Simulation summary

compound, case, method, remark, "infrared intensity per cell, sum of the two in-plane polarizations [km/mol]"
amorphous InGaZnO4 surface with 6.9 OH groups per nm², "band of the O-H stretch of weakly hydrogen-bonded OH bonded to Ga (one mode per cell), 1.2 nm² cell", DFT-PBEsol, "not checked against measurements; one small patch, and a learned potential made the glass; rough, from few k-points", 420